DFT results

formula  symmetry  case  functional  result
C8H18N2Te4  C2/m  at 1 GPa  rVV10  lowest optical phonon at the zone centre (negative if imaginary) -53.87 cm⁻¹
ordered Mg0.5Zn0.5Se  P4/mmm  -  SevenNet-0 (machine-learned potential)  lowest optical phonon at the zone centre (negative if imaginary) 18.52 cm⁻¹
ZrMnGe  P-62m  -  PET-OMat-S (machine-learned potential)  lowest optical phonon at the zone centre (negative if imaginary) 103.1 cm⁻¹
NiCu6Al  P4/mmm  -  GGA-PBEsol  lowest optical phonon at the zone centre (negative if imaginary) 135.2 cm⁻¹
ordered Si0.25Ge0.75  P-4m2  -  DFT-LDA  lowest optical phonon at the zone centre (negative if imaginary) 84.45 cm⁻¹
Mn2NiSn3  Cmmm  -  GGA-PBEsol  lowest optical phonon at the zone centre (negative if imaginary) 94.23 cm⁻¹
ordered Ta0.5Nb0.5Pt2  P-3m1  -  GGA-PBEsol  lowest optical phonon at the zone centre (negative if imaginary) -94.31 cm⁻¹
In2ScAl5N8  Cm  -  r²SCAN  lowest optical phonon at the zone centre (negative if imaginary) 97.37 cm⁻¹; mean electronic relative permittivity 5.118; long-wavelength refractive index (mean over directions) 2.262
Li3PO4  Pnma  +3% biaxial strain in the (010) plane  PET-OMAD-S (machine-learned potential)  lowest optical phonon at the zone centre (negative if imaginary) 80.06 cm⁻¹
Ag4Ga  I-42m  -  PET-OMat-S (machine-learned potential)  lowest optical phonon at the zone centre (negative if imaginary) 32.67 cm⁻¹
GeZrO3  R3m  -  vdW-DF-cx  lowest optical phonon at the zone centre (negative if imaginary) 170.3 cm⁻¹
Cd4SSe2Te  I-42m  -  PET-OMat-S (machine-learned potential)  lowest optical phonon at the zone centre (negative if imaginary) 41.44 cm⁻¹